formula  theory  ΔE vs. initial structure [eV]
Si: the Si(001) surface with 2 N, 1 O and 1 H added, and 1 Si removed, structure b2fb27  Ours   (PBEsol)  -1.57